Q: What does r2SCAN give for NASICON-type CdZr$_{4}$(PO$_{4}$)$_{6}$?
A: The Cd RMS displacement per axis at 298 K is 0.114 Å, the Zr RMS displacement per axis at 298 K is 0.070 Å, the P RMS displacement per axis at 298 K is 0.075 Å and the O RMS displacement per axis at 298 K is 0.113 Å.